compound & symmetry & case & theory & remark & surface formation energy [J m⁻²] \\
\hline
intermetallic Ti2WAl & P4/mmm & (110) surface, 6.8 Å thick layer & LDA & doubtful: it includes the strain energy of another functional's geometry & 2.50 \\
intermetallic PtAg & R-3m & (10-11) surface, 7.2 Å thick layer & EAM (force field) & - & 1.61 \\
intermetallic RhCo2 & P4/nmm & (101) surface, 10.0 Å thick layer & r²SCAN & doubtful: it includes the strain energy of another functional's geometry & 2.36 \\
intermetallic CaLa2Ni2 & Cmmm & (100) surface, 8.3 Å thick layer & r2SCAN+rVV10 & - & 0.89 \\
intermetallic ZrZn3 & P6_3/mmc & (0001) surface, 10.8 Å thick layer & WC & doubtful: it includes the strain energy of another functional's geometry & 1.62 \\
intermetallic LaHf2Ir2 & I4/mmm & (100) surface, 6.7 Å thick layer & LDA & doubtful: it includes the strain energy of another functional's geometry & 1.89 \\
SrMgZnGe2 & I-4m2 & (100) surface, 8.8 Å film & SG4 & doubtful: it includes the strain energy of another functional's geometry & 0.92 \\
In3Ga2Te3Se2 & I4/mmm & (100) surface, 4.2 Å film & PBEsol & - & 0.23 \\
intermetallic Ti4TaRu3Al2 & P4mm & (110) surface, 6.4 Å thick layer & r²SCAN & - & 2.12 \\
intermetallic NbRh2Zn & I4/mmm & (100) surface, 4.0 Å thick layer & r2SCAN+D3(BJ)-ATM & - & 2.54 \\
cubic AlPt3 & - & (311) surface, 7.0 Å thick layer & r²SCAN & - & 2.00 \\
potassium manganese fluoride KMnF4 & P2_1/c & (010) surface, 11.5 Å thick layer & PBEsol+U & doubtful: it includes the strain energy of another functional's geometry & 0.38 \\
intermetallic AuAg & Pmma & (001) surface, 20.0 Å thick layer & EAM (force field) & - & 1.19 \\
intermetallic CsSnBi & P6_3mc & (10-10) surface, 7.9 Å thick layer & optB86b-vdW & doubtful: it includes the strain energy of another functional's geometry & 0.49 \\
CaZnIn4 & Cmcm & (110) surface, 4.3 Å film & HSE06 & doubtful: it includes the strain energy of another functional's geometry & 0.59 \\
scandium copper selenide ScCuSe2 & P3m1 & (11-20) surface, 3.9 Å thick layer & HSE06 & - & 0.37 \\
intermetallic Ca2Pd2Bi & C2/c & (010) surface, 11.3 Å thick layer & vdW-DF & doubtful: it includes the strain energy of another functional's geometry & 0.74 \\
iron cobalt silicide Fe5Co6Si & Immm & (001) surface, 5.9 Å thick layer & PET-OMat-S (machine-learned potential) & - & 2.40 \\
Mg2Tl & P-62m & (10-10) surface, 14.1 Å film & PBEsol & - & 0.66 \\
intermetallic HfTiMoNi & P4mm & (110) surface, 9.0 Å thick layer & HISS+SOC & doubtful: it includes the strain energy of another functional's geometry & 2.26 \\
W2TiSiC4 & P3m1 & (11-20) surface, 6.4 Å film & optPBE-vdW & doubtful: it includes the strain energy of another functional's geometry & 1.54 \\
intermetallic CaZrIr2 & P4/mmm & (110) surface, 11.4 Å thick layer & PBEsol & - & 1.76 \\
scandium zirconium phosphide Sc5ZrP6 & C2/m & (010) surface, 5.6 Å thick layer & BEEF-vdW & doubtful: it includes the strain energy of another functional's geometry & 1.62 \\
Al4GaP2As3 & I-4m2 & (100) surface, 4.0 Å thick layer & HSE06 & - & 0.67 \\
Pt5Al & C2/m & (100) surface, 11.5 Å film & LDA & doubtful: it includes the strain energy of another functional's geometry & 2.01 \\
Nb2Pd & Fmmm & (100) surface, 9.0 Å film & MACE-MPA-0 (machine-learned potential) & - & 2.21 \\
calcium scandium oxide Ca2ScO3 & Immm & (001) surface, 19.7 Å thick layer & PBEsol & - & 0.90 \\
Hf2Co2Zn & Immm & (100) surface, 8.0 Å film & PBEsol & - & 2.22 \\
Cu2MgGeSe4 & I-42m & (100) surface, 5.7 Å thick layer & r2SCAN+D3(BJ) & - & 0.61 \\
InGaSb2 & I-42d & (110) surface, 11.2 Å film & WC & doubtful: it includes the strain energy of another functional's geometry & 0.53 \\
PtSeTe & P2_1/m & (010) surface, 7.8 Å thick layer & PET-OMAD-S (machine-learned potential) & - & 0.98 \\
Nb2CSb & R-3m & (11-20) surface, 8.2 Å thick layer & PET-MAD-S 1.6 (machine-learned potential) & - & 1.90 \\